When gas-phase protolytic ligand exchange between TaBr5 and HN(CH3)2 forming Ta(N(CH3)2)Br4 and HBr is calculated with ωB97X-D3(BJ), the ΔS‡(298 K, 1 bar) relative to separated reactants on the singlet surface is -179.7 J/(mol K) and the zero-point vibrational energy contribution to the enthalpy of activation from separated reactants along the singlet path is 2.2 kJ mol⁻¹.

We ran HISS on O interstitial near the amorphous HfO2/amorphous InGa3Zn2O8 interface (0.7 Å deep in the amorphous HfO2 measured from interface #1, number of bonds: 1 to O for charge +2 e, 2 to Hf and 2 to Zn for charge -2 e) (remark: one site in one model; a metastable level in HSE06; includes a wider rearrangement of the stack; the same calculation in HSE06 missed its lab check) and found that its defect level (-1/-2) above E_V of a-InGa3Zn2O8 is 2.07 eV.

When a defect pair of a B substitutional on Si and a S substitutional on O in quartz (SiO2) (space group P3221) (charge +2, spin 1/2, about C1 symmetry, nucleus: Si with 3 O at 1.58 to 1.60 Å and 1 S at 2.36 Å, 2.36 Å from the atom with the most spin) is calculated with DFT-HSE06 (remark: the isotropic part lacks core polarization), the ²⁹Si a_iso is 19.6 MHz and the anisotropic HF interaction constant b for ²⁹Si (defined by A∥ = a + 2b) is 0.76 MHz.

We ran DFT-r2SCAN on an O atom (bonded to 3 In; 2.98 Å from the defect) at an O vacancy with one H 2.6 Å away (charge -1; as H on metal; the missing O was bonded to 3 In; the metals nearest to the vacant site are In at 1.7 Å, In at 1.8 Å, In at 2.3 Å, In at 3.1 Å and Ga at 3.4 Å) in amorphous In-Ga-Zn oxide (In:Ga:Zn = 2:1:1) (remark: such values missed their lab check; a learned potential made the glass; it may ionize in a larger cell; metals trap two of the electrons, and in HSE06 such forms are almost never as stable as charge +1) and found that its ¹⁷O quadrupole coupling C_Q (eQV_zz/h) is 4.54 MHz and its EFG asymmetry parameter η is 0.30.

When the reaction C2H2* → CHC* + H* on Si-terminated ZrSi2(021) (axes c < a < b) is calculated with harmonic transition-state theory on optB88-vdW//rev-vdW-DF2 (remark: the same calculation in rev-vdW-DF2 missed its lab check on barriers), the log10 k_f(200 °C) in s⁻¹ is 4.9, the log10 k_f(300 °C) in s⁻¹ is 6.4, the log10 k_f(400 °C) in s⁻¹ is 7.4, the log10 of the site-normalized backward rate constant in s⁻¹ at unit coverages, 300 °C is 6.7 and the log10 of the reactive sticking coefficient at 300 °C is 0.0.

When a surface O atom (bonded to O and 2 Ti; 1.5 Å below the adsorbate-free surface's top heavy atom) beside reacted XeF2 (split into Xe (with no bond to the surface) and 2 × F (on Ti)) on hydroxylated (001) surface of anatase TiO2 with 4.7 terminal OH groups per nm² (θ = 0.78 nm⁻²) is calculated with r2SCAN ΔSCF on r2SCAN+rVV10 geometries (remark: its lab check passed, but had no case like this; the real surface's full reconstruction is left out; other products may be lower), the O 1s binding energy (referenced to the vacuum level of the adsorbate-free surface, calibrated to one measured line) is 538.01 eV, the O 1s relative binding energy (substrate line set to zero) is 2.36 eV, the initial-state O 1s chemical shift referenced to the substrate signal is 1.80 eV and the core-hole screening contribution to the O 1s BE shift relative to the substrate signal is 0.56 eV.

When H2O(a) → OH(a) + H(a) on Ru(10-15) precovered with 1.2 2,4-dimethylpentadienyl/nm² (1.69 nm² cell, dmpd: 2,4-dimethylpentadienyl) is calculated with optB88-vdW//rev-vdW-DF2 (remark: not checked against measurements), the ΔE_r (each adsorbed species calculated separately) is -0.80 eV.

When an ordered monolayer of the sulfonic acid C6H6O3S (R-SO3H → RSO3* + H*, R = phenyl, H* on a surface anion) on bare rutile SnO2(110) (packing density 4.66 molecules/nm², 2 per supercell) is calculated with rev-vdW-DF2 (remark: this kind of calculation missed its lab check; sensitive to the slab's thickness; such tilts were far too large; not every molecule is bonded to the surface), the average tail tilt angle from the surface normal is 10.5 degrees.

We ran HSE06 on r2SCAN geometries on an O atom (bonded to 2 Ga and 1 Zn; 3.48 Å from the defect) at interstitial H (charge -1; as a hydroxyl; nearest metals Ga at 2.5 Å, Ga at 2.8 Å, Ga at 2.8 Å, Ga at 2.8 Å and Zn at 3.2 Å) in a-GaZnO (Ga:Zn = 5:1) (remark: such values missed their lab check; a learned potential made the glass; metals trap two of the electrons) and found that its ¹⁷O quadrupole coupling C_Q (eQV_zz/h) is 5.13 MHz.

We ran optB88-vdW//rev-vdW-DF2 on the reaction AlI3* → AlI2* + I* on Al-terminated γ-TiAl(110) precovered with 8.8 Cl per nm² (A = 1.37 nm²) (remark: the same calculation in rev-vdW-DF2 missed its lab check on clean surfaces' barriers; the layer has a lower arrangement that the search missed; the surface itself rearranges; the layer rearranges into a higher form than its reference, and a lower one may exist; the search may have missed a lower arrangement of the layer; may include a further rebuilding of the surface; the layer is metastable; any barrier to entering the layer is left out) and found that its TS energy vs. gas-phase reactant is -0.88 eV.

When a nickel adatom on rhodium (100) is calculated with transition-state theory on PBEsol with r2SCAN+rVV10's prefactor (remark: the same calculation in r2SCAN+rVV10 missed its lab check on barriers), the hop frequency per pathway in the easiest direction at 25 °C is 0.031 s⁻¹, the hop frequency per pathway in the easiest direction at 100 °C is 21 s⁻¹, the hop frequency per pathway in the easiest direction at 250 °C is 36000 s⁻¹ and the hop frequency per pathway in the easiest direction at 400 °C is 2.2e+06 s⁻¹.

When an O atom (bonded to 1 In and 3 Zn; 3.44 Å from the defect) at an O vacancy holding one H (charge +1; as H on metal; the missing O was bonded to 4 Zn; nearest metals Zn at 1.9 Å, Zn at 2.0 Å, Zn at 2.0 Å, Zn at 3.0 Å and Zn at 3.5 Å) in a-InZnO (In:Zn = 1:3) is calculated with LAK on r2SCAN geometries (remark: such values missed their lab check; a learned potential made the glass), the ¹⁷O quadrupole coupling C_Q (eQV_zz/h) is 1.43 MHz.

When the reaction hfac* → CF2C(O)CHC(CF3)O* + F* on Al/Cu-terminated θ-CuAl2(101) (hfac: hexafluoroacetylacetonate) is calculated with RPBE//rev-vdW-DF2 (remark: not checked against measurements; the surface itself rearranges), the ΔE_r (each adsorbed species calculated separately) is -1.88 eV.

We ran r2SCAN ΔSCF on an In atom (neighbours O at 2.05, 2.11, 2.11, 2.22 and 2.26 Å; nearest metal Ga at 2.91 Å; 2.28 Å from the defect) at an O vacancy (charge +2; the missing O was bonded to 1 In and 2 Ga; nearest metals In at 2.3 Å, Ga at 2.3 Å, Ga at 2.4 Å, In at 2.9 Å and In at 3.4 Å) in amorphous In-Ga-Zn oxide (In:Ga:Zn = 3:2:1) (remark: not checked against measurements; a learned potential made the glass; includes a lasting rearrangement of the glass; without the cell's charged background, about 0.2 eV higher per unit of positive charge) and found that its In 3d binding energy relative to the average for indium in the defect-free film is 0.51 eV.

When an O atom (bonded to 1 In, 1 Ga and 2 Zn; 3.26 Å from the defect) at an O vacancy (charge 0; the missing O was bonded to 2 Ga and 2 Zn; nearest metals Zn at 1.5 Å, Ga at 1.5 Å, Zn at 2.3 Å, Ga at 2.3 Å and Ga at 3.5 Å) in amorphous In-Ga-Zn-O (In:Ga:Zn = 1:3:2) is calculated with DFT-r2SCAN (remark: not checked against measurements; a learned potential made the glass; with the core hole its sign may differ), the O 1s XPS binding energy shift (initial-state approximation) referenced to the mean of all O sites in the defect-free film is 0.69 eV and the initial-state chemical shift of the O 1s XPS binding energy from the same atom's defect-free value is 0.12 eV.

When gaseous MoH2F2 (name: difluorodihydridomolybdenum) is calculated with G0W0@ωB97X-D3(BJ)//ωB97X-D3(BJ) (remark: not checked against measurements; a ground state's spin is unsure), the negative of the energy of occupied level 7 relative to vacuum, counted from the highest, degenerate levels grouped is 15.2 eV, the negative of the energy of occupied level 8 relative to vacuum, counted from the highest, degenerate levels grouped is 15.6 eV, the negative of the energy of occupied level 9 relative to vacuum, counted from the highest, degenerate levels grouped is 16.3 eV, the negative of the energy of occupied level 10 relative to vacuum, counted from the highest, degenerate levels grouped is 16.6 eV, the negative of the energy of occupied level 11 relative to vacuum, counted from the highest, degenerate levels grouped is 36.1 eV and the negative of the energy of occupied level 12 relative to vacuum, counted from the highest, degenerate levels grouped is 36.6 eV.